DFT results

| Compound | Space group | System | Theory | Remark | Result |
|---|---|---|---|---|---|
| bromellite (BeO) | - | nitrogen at the oxygen position | r²SCAN | the spin is unsure | N site-projected magnetic moment inside the PAW augmentation sphere, defect charge +4 0.49 μB; N site-projected magnetic moment inside the PAW augmentation sphere, defect charge +3 1.00 μB; N site-projected magnetic moment inside the PAW augmentation sphere, defect charge +2 0.57 μB; N site-projected magnetic moment inside the PAW augmentation sphere, defect charge +1 1.05 μB; N site-projected magnetic moment inside the PAW augmentation sphere, defect charge 0 0.50 μB |
| HfO2 | Pca2_1 | nitrogen interstitial defect | r²SCAN | the spin is unsure; a lower state may be missing | N site-projected magnetic moment inside the PAW augmentation sphere, defect charge +2 0.43 μB; N site-projected magnetic moment inside the PAW augmentation sphere, defect charge 0 0.45 μB |
| CaF2 | Fm-3m | interstitial N | r²SCAN | the spin is unsure; a lower state may be missing | N site-projected magnetic moment inside the PAW augmentation sphere, defect charge +1 1.24 μB; N site-projected magnetic moment inside the PAW augmentation sphere, defect charge 0 0.58 μB; N site-projected magnetic moment inside the PAW augmentation sphere, defect charge -1 1.18 μB; N site-projected magnetic moment inside the PAW augmentation sphere, defect charge -2 0.57 μB |
| monoclinic ZrO2 | P2_1/c | nitrogen interstitial defect | r²SCAN | the spin is unsure; a lower state may be missing | N site-projected magnetic moment inside the PAW augmentation sphere, defect charge 0 0.49 μB |
| Dy2O3 | Ia-3 | N on O's site | r²SCAN | the spin is unsure; 4f moments left out | N site-projected magnetic moment inside the PAW augmentation sphere, defect charge 0 0.53 μB |
| ferroelectric LiTaO3 | R3c | interstitial N | r²SCAN | the spin is unsure; a lower state may be missing | N site-projected magnetic moment inside the PAW augmentation sphere, defect charge 0 0.42 μB |